Simulation summary

clean Cu(111), ordered monolayer of the carboxylic acid C7H5F9O2 (R-COOH → RCOO* + ½ H2, R = 1H,1H,2H,2H-perfluorohexyl), molecules packed at 2.6 per nm², 1 to a cell by optB88-vdW on rev-vdW-DF2 geometries (remark: this kind of calculation missed its lab check; such changes were mostly too negative; noisy by about 0.05 eV) => work function change upon coating -0.17 eV
clean Ru(0001), ordered monolayer of the thiol C8H18S (R-SH → RS* + ½ H2, R = octyl), molecules packed at 3.97 per nm², 1 to a cell by rev-vdW-DF2 (remark: this kind of calculation missed its lab check; such changes were mostly too negative) => work function change upon coating -2.16 eV
bare α-Al2O3(0001) slab, ordered monolayer of the sulfonic acid C4H10O3S (R-SO3H → RSO3* + H*, R = butyl, H* on a surface anion), molecules packed at 3.41 per nm², 2 to a cell by rev-vdW-DF2 (remark: this kind of calculation missed its lab check; such changes were mostly too negative) => coating-induced work function change Δφ from the vacuum level shift under flat-band conditions -0.03 eV
bare Mo(110), ordered monolayer of the carboxylic acid C13H26O2 (R-COOH → RCOO* + ½ H2, R = dodecyl), 4.77 molecules per nm², 1 per cell by r2SCAN+rVV10 on rev-vdW-DF2 geometries (remark: this kind of calculation missed its lab check; such changes were mostly too negative; a carboxylate has bent over, and binds through its carbon too) => work function change upon coating -0.94 eV
bare W(110), ordered monolayer of the carboxylic acid C7H6O2 (R-COOH → RCOO* + ½ H2, R = phenyl), 3.54 molecules per nm², 1 per cell by r2SCAN+rVV10 on rev-vdW-DF2 geometries (remark: this kind of calculation missed its lab check; such changes were mostly too negative; a carboxylate has bent over, and binds through its carbon too) => work function change upon coating -0.77 eV
(-111) face of bare monoclinic HfO2, ordered monolayer of the sulfonic acid C18H38O3S (R-SO3H → RSO3* + H*, R = octadecyl, H* on a surface anion), molecules packed at 2.29 per nm², 1 to a cell by optB88-vdW on rev-vdW-DF2 geometries (remark: this kind of calculation missed its lab check; such changes were mostly too negative) => coating-induced work function change Δφ from the vacuum level shift under flat-band conditions -1.31 eV
clean Co(0001), ordered monolayer of the alkyne C14H26 (R-C≡CH → RCC* + ½ H2, R = dodecyl), molecules packed at 4.76 per nm², 1 to a cell by rev-vdW-DF2 (remark: this kind of calculation missed its lab check; such changes were mostly too negative) => work function change upon coating -1.40 eV
bare rutile TiO2(110), ordered monolayer of the phosphonic acid C12H27O3P (R-PO(OH)2 → RPO3H* + H*, R = dodecyl, H* on a surface anion), molecules packed at 3.49 per nm², 2 to a cell by r2SCAN+rVV10 on rev-vdW-DF2 geometries (remark: this kind of calculation missed its lab check; sensitive to the slab's thickness; such changes were mostly too negative; protons moved, so the layer isn't quite the equation's product) => coating-induced work function change Δφ from the vacuum level shift under flat-band conditions -1.48 eV